First-principles data

crystal, symmetry, system, functional, remark, result
zinc-blende ZnS, F-43m, Cl on S's site next to interstitial H, DFT-HSE06, Cl_S–H_i(+2) is lower with its parts further apart, E_bind for Cl_S^+1 + H_i^+1 → (Cl_S–H_i)^+2 (energy cost of separating the pair) -0.45 eV
Hg3Rb2S4, "Ibam, no. 72", hole trapped by its own lattice distortion, r2SCAN+rVV10, -, self-trapping energy 0.24 eV; energy level above the valence band maximum 0.68 eV; lattice distortion energy 0.44 eV